Simulation summary

beta-Si3N4 (P63/m), Ti interstitial (Ti_{i}), S = 1 center with charge 0, pseudo-Ci symmetry
functional: DD-PBE0 on HSE06 geometries
remark: this charge is never the stable one
net spin on all the N atoms: 0.28 electrons
net spin on all the Si atoms: 0.11 electrons
net spin on all the Ti atoms: 1.62 electrons

sinoite (Si2N2O), P substitutional on Si (PSi), spin-1/2 center with charge -2 and roughly C1 symmetry
functional: DD-PBE0 on HSE06 geometries
remark: this charge is never the stable one
net spin on all the N atoms: 0.21 electrons
net spin on all the O atoms: 0.08 electrons
net spin on all the P atoms: 0.67 electrons
net spin on all the Si atoms: 0.04 electrons